According to WC, MoReO6 [P4/nmm] (remark: doubtful: it includes the strain energy of another functional's geometry) has an energy relative to the P4212 order of -12.29 meV/atom.